At the PBEsol+DMFT level, monoclinic Ba2 Mn1 O3 (C2/c, #15) (remark: not the ground state) shows a largest lasting magnetic moment of any d shell in the paramagnetic regime of 4.763 Bohr magnetons and a largest instantaneous d-electron local moment of 4.788 Bohr magnetons.
At the PBEsol+DMFT level, Co substituting for Cr in L12 CrPt3 (Pm-3m) (1 in 8) shows a largest lasting magnetic moment of any d shell in the paramagnetic regime of 3.521 Bohr magnetons and a largest instantaneous d-electron local moment of 3.764 Bohr magnetons.
At the PBEsol+DMFT level, Bi_Fe in tetragonal Fe1 In2 Se4 (I-4, #82) (1-in-5 replacement) shows a largest lasting magnetic moment of any d shell in the paramagnetic regime of 3.819 Bohr magnetons and a largest instantaneous d-electron local moment of 3.854 Bohr magnetons.
According to PBEsol+DMFT, monoclinic Al4 Co6 Ga2 In1 Zn1 (C2/m, #12) has a largest lasting magnetic moment of any d shell in the paramagnetic regime of 0.237 Bohr magnetons, a largest instantaneous d-electron local moment of 1.341 Bohr magnetons and a quasiparticle mass enhancement of 1.533.
According to PBEsol+DMFT, Ta substituting for W (site 1 of 2) in W2VSnS8 (Cm) (1 in 4) has a largest lasting magnetic moment of any d shell in the paramagnetic regime of 0.705 Bohr magnetons and a largest instantaneous d-electron local moment of 1.932 Bohr magnetons.
According to PBEsol+DMFT, the (100) surface plane of tetragonal Co5 Ir1 Ni1 (I4mm, #107) (3.8 Å thick layer) has a largest lasting magnetic moment of any d shell in the paramagnetic regime of 1.465 Bohr magnetons, a largest instantaneous d-electron local moment of 1.832 Bohr magnetons and a quasiparticle mass enhancement of 3.293.
At the PBEsol+DMFT level, neutral Co_Pt in tetragonal Co2 Fe1 Pt1 (P4/mmm, #123) (supercell size: 32 atoms) shows a largest lasting magnetic moment of any d shell in the paramagnetic regime of 2.491 Bohr magnetons and a largest instantaneous d-electron local moment of 2.749 Bohr magnetons.
According to PBEsol+DMFT, neutral Vac_Ni in cubic Ni1 Sn2 (Fm-3m, #225) (supercell size: 24 atoms) has a largest lasting magnetic moment of any d shell in the paramagnetic regime of 0.038 Bohr magnetons and a largest instantaneous d-electron local moment of 0.953 Bohr magnetons.
According to PBEsol+DMFT, tetragonal As1 F1 La1 Rh1 (P4/nmm, #129) has a largest lasting magnetic moment of any d shell in the paramagnetic regime of 0.110 Bohr magnetons, a largest instantaneous d-electron local moment of 1.216 Bohr magnetons and a quasiparticle mass enhancement of 1.110.
At the PBEsol+DMFT level, the (110) surface plane of cubic Al1 Fe1 Hf1 Pt1 (F-43m, #216) (10.9 Å thick layer) shows a largest lasting magnetic moment of any d shell in the paramagnetic regime of 1.838 Bohr magnetons and a largest instantaneous d-electron local moment of 2.317 Bohr magnetons.
According to PBEsol+DMFT, the (110) surface plane of tetragonal Fe1 Pd4 Pt4 (I4/mmm, #139) (11.6 Å thick layer) has a largest lasting magnetic moment of any d shell in the paramagnetic regime of 2.957 Bohr magnetons and a largest instantaneous d-electron local moment of 3.083 Bohr magnetons.
At the PBEsol+DMFT level, Rh2CoSb (I4/mmm) shows a largest lasting magnetic moment of any d shell in the paramagnetic regime of 1.682 Bohr magnetons and a largest instantaneous d-electron local moment of 1.891 Bohr magnetons.